Calculated properties

HSE06 on r²SCAN geometries run on non-crystalline InGaZnO4 formed by cooling at 270 kelvin per picosecond, O atom (bonded to 1 In and 2 Ga at 1.85 to 2.11 Å), no defects, quench #8 (remark: such values missed their lab check; a learned potential made the glass) finished: ¹⁷O NMR quadrupolar coupling parameter C_Q = 5.52 MHz
r²SCAN+rVV10 run on a single Mo adatom on Si(100)-(2×1), with one Cl on each dimer atom (remark: the adatom is metastable, as it's lower once it enters or rearranges the surface; it lies within the top layers, so is no ordinary adatom) finished: shortest interatomic distance to Si at the equilibrium adsorption site (lowest in energy) = 2.45 Å, height above the topmost atom of the clean surface at the most stable adsorption site = -3.05 Å, Bader charge in the ground-state adsorption site = 0.37 e, adatom local spin magnetic moment, magnitude, by Hirshfeld analysis at the energetically most favourable site = 0.00 μB
harmonic transition-state theory on rev-vdW-DF2 run on reaction Rh(cod)* + O* → Rh(cyclo[CH2CH2CHCHCH2CHCHCH])* + OH* on Rh(211), cod: 1,5-cyclooctadiene (remark: this method missed its lab check on barriers) finished: log10 of the forward rate constant in s⁻¹ at 200 °C, per site at unit coverages = 2.6, log10 of the forward rate constant in s⁻¹ at 300 °C, per site at unit coverages = 4.3, log10 of the forward rate constant in s⁻¹ at 400 °C, per site at unit coverages = 5.6, base-10 logarithm of the per-site reverse rate constant in s⁻¹ at 300 °C and unit coverages = 1.6
transition-state theory on ωB97M-V//r²SCAN+rVV10 run on amorphous Si3N4 film surface with NH2 and NH site densities of 4.3 and 4.3 nm⁻², respectively, reaction N-H* + HfCp2Me2 → N-Hf(C5H5)2Me* + CH4 (HfCp2Me2 = bis(cyclopentadienyl)dimethylhafnium) at a full inhibitor layer of butanal (bound by butanal → C4H8O*; 0.9 per nm²), surface cell area 1.16 nm², p = 10 Pa (remark: not checked against measurements; its edge-sharing tetrahedra may be unusually reactive; one patch of a glass that a learned potential made; the slab has a lower form; with estimated vibrations) finished: Arrhenius activation energy of the reaction from the adsorbed state at 250 °C = 0.97 eV, log10 k_fwd (k_fwd in s⁻¹, adsorbed reactant) at 250 °C = 1.5, common logarithm of the rate coefficient for the reverse process (per second) at 250 °C = -9.1, log10(k_des/s⁻¹) of the gaseous product at 250 °C = 12.4, log10 of the reactive sticking probability at 250 °C = -7.7
r²SCAN+rVV10//PBE0-D3(BJ) run on the gas-phase reaction AlHF2 → AlF2 + H (remark: not checked against measurements) finished: ΔH_rxn at 298 K = 341.0 kJ/mol
harmonic transition-state theory on optB88-vdW//rev-vdW-DF2 run on the reaction cyclo[CH(SiI3)CHCHCHCH]* → cyclo[CH(SiI2)CHCHCHCH]* + I* on Co/Si-terminated CoSi(100) (remark: the same calculation in rev-vdW-DF2 missed its lab check on barriers; a bond is so stretched that an adsorbate may be little more than its pieces; the barrier may be too low, as DFT didn't follow the whole path) finished: base-10 logarithm of the per-site reverse rate constant in s⁻¹ at 300 °C and unit coverages = -3.8
RPBE//rev-vdW-DF2 run on the reaction SiH2F2* → SiH2F* + F* on Ni-terminated δ-Ni2Si(100) (axes b < a < c) (remark: it probably has a faster way to split) finished: activation energy from the adsorbed reactant = 1.11 eV, transition-state energy relative to the gas-phase reactant = -0.03 eV
HSE06-D3(BJ)//r²SCAN+rVV10 run on Cl-terminated Si(001)-(2×1), reaction GeH4(g) + Cl* → GeH3* + HCl(g) (exchange with a surface group; the two bonds swap partners) at a surface Ge atom next to Si, surface supercell of 2.36 nm² (remark: not checked against measurements) finished: ΔE‡ (from the adsorbed state) = 1.48 eV, energy of the transition state above the separated reactants = 1.29 eV, E_b,rev referenced to the adsorbed products = 1.21 eV
r²SCAN on r²SCAN+rVV10 geometries run on threefold-coordinated (sp²) amorphous BN, one Xe atom, most stable location in one simulation box, center-to-nearest-atom distance in undisturbed glass: 3.12 Å, shortest contact: Xe···B 3.16 Å (remark: not checked against measurements; the glass is a bond-switching model) finished: E_sol (vs. free gas, < 0 if bound) = 0.34 eV
harmonic transition-state theory on rev-vdW-DF2 run on reaction Pt(MeCp)* + H* → Pt* + MeCpH* on Pt(111), MeCpH: 1-methylcyclopentadiene (remark: this method missed its lab check on barriers) finished: log10 of the forward rate constant in s⁻¹ at 200 °C, per site at unit coverages = -1.6, log10 of the forward rate constant in s⁻¹ at 300 °C, per site at unit coverages = 0.6, log10 of the forward rate constant in s⁻¹ at 400 °C, per site at unit coverages = 2.1, base-10 logarithm of the per-site reverse rate constant in s⁻¹ at 300 °C and unit coverages = 6.2
rev-vdW-DF2 run on atomic N adsorbed on Ru(0001), with a quarter layer of O in hcp hollows (2×2), coverage 0.99 per nm² finished: shortest N_ads–Ru_surf bond distance = 1.88 Å
r²SCAN+rVV10 run on Si2N2O in non-crystalline form, reaction Si-N + HBr → Si-Br + H-N of one molecule with one Si-N bond, attack at Si bearing 1 O and 3 N, on one 1.87 Å bond picked for its low-lying product, the leaving N shared by 3 Si at 89° and 153° to the bond (remark: this method missed its lab check on reaction energies; a learned potential made the glass) finished: reaction energy relative to the gas-phase molecule and the pristine glass (negative = exothermic) = -0.94 eV
ωB97M-V//r²SCAN+rVV10 run on six-coordinate site of α-AlF3(01-12), ligand transfer F* + SiCl4 → Cl* + SiFCl3, which hands Cl to a top Al atom (originally bonded to 6 F), cell area 1.92 nm² (remark: not checked against measurements) finished: adsorption energy before reaction (negative if bound) = -0.67 eV, reaction energy ΔE = E(separated products) − E(separated reactants) = -0.21 eV, energy of reaction from the isolated reactants to the adsorbed products, without desorption = -1.28 eV, desorption energy of the product molecule = 1.07 eV
transition-state theory on rev-vdW-DF2//r²SCAN+rVV10 run on AlN(0001) with every outermost Al atom capped, 75% by NH2 and 25% by NH3, reaction N-H* + MoCp2H2 → N-MoH2(C5H5)* + CpH (MoCp2H2 = bis(cyclopentadienyl)dihydridomolybdenum), surface cell area 1.00 nm², p = 10 Pa (remark: this method missed its lab check on sticking probabilities; other bonds change too; the polar slab has an unscreened field) finished: log10 of the site-normalized net reaction rate in s⁻¹ at 150 °C, with competing channels neglected = -30.5, log10 of the site-normalized net reaction rate in s⁻¹ at 250 °C, with competing channels neglected = -24.7, log10 of the site-normalized net reaction rate in s⁻¹ at 350 °C, with competing channels neglected = -20.8, log10 of the site-normalized net reaction rate in s⁻¹ at 450 °C, with competing channels neglected = -18.0
PBEsol run on isolated Ir adatom at an Mn-alloyed A-type step edge on Ir(111) (Mn in alternate edge sites) (remark: the same calculation in r2SCAN+rVV10 missed its lab check on metal adatoms; the adatom is metastable, as it's lower once it enters or rearranges the surface; the added element's arrangement is assumed) finished: E_ads at the step foot (vs. free atom, negative = bound) = -7.763 eV
PBEsol ΔSCF on r²SCAN+rVV10 geometries run on amorphous Al2O3 with 7.2 OH per nm², O atom (bonded to H and C, and to Al of the surface) of intact adsorbed tBuOH, coverage 0.90 per nm² (remark: one small patch, and a learned potential made the glass; the surface is metastable, as it has a lower form) finished: O 1s core-electron binding energy (CEBE) from the adsorbate-free substrate's vacuum level on a scale anchored to one measured line = 539.24 eV, oxygen 1s core-electron binding energy shift (ΔCEBE) from the same level in the substrate = 3.20 eV
PBEsol on r²SCAN+rVV10 geometries run on polar Pca2_1 Hf0.5Zr0.5O2(111) slab between the (0001) faces of two ruthenium electrodes shorted together, 6 cation planes thick, ordered alloy, hcp Ru strained to fit the film, abrupt single-domain model, polarization counted from cubic fluorite, with 1/2 N added for each outermost cation at its top interface (remark: not checked against measurements; such voltages were far off in lab checks, mostly with the wrong sign) finished: built-in bias from the top-minus-bottom electron barrier difference at zero electric displacement = 0.16 V
RPBE-D3//r²SCAN+rVV10 run on (1,5-cyclooctadiene)dimethylplatinum adsorbed on α-cristobalite SiO2(101) with 4.9 single silanols per nm², coverage 0.61 per nm², intact (remark: the same calculation in r2SCAN+rVV10 missed its lab check) finished: E_ad (negative values indicate attraction to the surface) = -0.86 eV
LAK on r²SCAN geometries run on amorphous phase of In-Ga-Zn-O with 2:1:1 cation stoichiometry, O atom (bonded to 3 In at 2.08 to 2.14 Å), no defects, quench #1 (remark: such values missed their lab check; a learned potential made the glass) finished: ¹⁷O NMR quadrupolar coupling parameter C_Q = 5.13 MHz
r2SCAN run on amorphous In-Ga-Zn oxide (In:Ga:Zn = 1:2:1), H atom (of a hydroxyl; nearest O at 0.978 and 1.95 Å; its O has Zn at 2.02 Å (which has 5 O), Zn at 2.19 Å (4 O), In at 2.21 Å (5 O)) at interstitial H (charge +1; as a hydroxyl; nearest metals Zn at 2.3 Å, Ga at 2.5 Å, In at 2.7 Å, Zn at 2.8 Å and Ga at 3.0 Å) (remark: such values missed their lab check, which had only other elements; a learned potential made the glass; includes a lasting rearrangement of the glass) finished: ²H quadrupole coupling constant C_Q = 0.252 MHz, quadrupolar asymmetry = 0.05
ωB97M-V/SMD//B3LYP-D4 with 12 explicit outer waters run on [VF3(H2O)3](aq), octahedrally coordinated, triplet spin state finished: total intrinsic atomic orbital (IAO) charge on the outer waters = 0.16 e
r²SCAN+rVV10 run on free-standing (111) slab of polar orthorhombic (Pca21) ZrO2 with 4 cation layers, without surface passivation, polar axis along [001] (remark: not checked against measurements) finished: average metal–oxygen bond distance for O bonded to 2 cations at the positively poled surface = 2.01 Å, average net atomic charge (Bader) of oxygen with 2 cation neighbors at the polarization's positive face = -1.27 e, average metal–oxygen bond distance for O bonded to 3 cations at the positively poled surface = 2.18 Å, average net atomic charge (Bader) of oxygen with 3 cation neighbors at the polarization's positive face = -1.34 e, average metal–oxygen bond distance for O bonded to 4 cations at the positively poled surface = 2.23 Å, average net atomic charge (Bader) of oxygen with 4 cation neighbors at the polarization's positive face = -1.37 e
r²SCAN-D4//ωB97X-D3(BJ) run on gaseous WCl3Br⁻, quartet, anion of: bromotrichlorotungsten (remark: the doublet is spin-contaminated, so the true gap may differ much) finished: E_el(doublet) − E_el(quartet) = 0.26 eV
HISS + one-dimensional multiphonon theory with HSE06 coupling run on diamond-cubic Ge, nickel substitutional (Ni_Ge), total spin moment of 1 μB in the -1 charge state and 2 μB in the -2 charge state (remark: the spin is unsure; from an extrapolated curve; other routes probably dominate; such values missed their lab check badly, and real capture can be far faster) finished: direct multiphonon hole capture cross-section at room temperature, charge state -2 = 5.3e-19 cm²